compound  case  method  remark  result
HfO2 (polar orthorhombic Pca2₁) doped with Mg on 6.25% of the cation sublattice and charge-balanced by vacancies on 3.12% of O sites  stress-free, one quasi-random Hf30Mg2O62 cell, single domain, axis 1 the long one and 3 along the polarization as counted from fluorite  HSE06 hybrid DFT  not checked against measurements  piezoelectric constant e33 -0.78 C/m²; piezoelectric constant e31 -1.12 C/m²; piezoelectric constant e32 -1.03 C/m²; piezoelectric constant e15 -0.10 C/m²; piezoelectric constant e24 0.53 C/m²
polar orthorhombic (Pca21) Hf0.5Zr0.5O2 with Ti on 3.12% of the cation sites  stress-free, one quasi-random Zr16Hf15TiO64 cell, single domain, axis 1 the long one and 3 along the polarization as counted from fluorite  GGA-PBEsol  not checked against measurements  piezoelectric constant d33 -2.3 pm/V; piezoelectric constant d31 -3.6 pm/V; piezoelectric constant d32 -2.6 pm/V; piezoelectric constant d15 -4.1 pm/V; piezoelectric constant d24 8.7 pm/V; piezoelectric constant d33,f of a clamped film (along c) -4.20 pm/V
initially bare Si(100), with buckled dimers (p(2×2)), after adsorbing 6.8 HCl per nm²  1.18 nm² cell  r2SCAN+rVV10  a rebuilt layer, which a real surface needn't reach  number of broken back bonds in the cell 4
W (110), bare  reaction CoCp2 → C10H9Co* + H* (by C-H scission; CoCp2 = bis(cyclopentadienyl)cobalt), 1.13 nm² cell  RPBE//r2SCAN+rVV10  r2SCAN+rVV10 missed its lab check on barriers; the adsorbed molecule has a nearly broken bond  activation barrier (from the adsorbed state) 0.54 eV